First-principles data

| Compound | Method | Work function [eV] |
|---|---|---|
| V₂GaC MAX phase(101̄0) | DFT (r2SCAN) | 4.3 |